Simulation summary

Task: estimate the ωB97X-D3(BJ) result for gaseous W(CO)4(NCMe) (name: (acetonitrile)tetracarbonyltungsten).
Answer: maximum bond angle θ(C-W-N) 131 °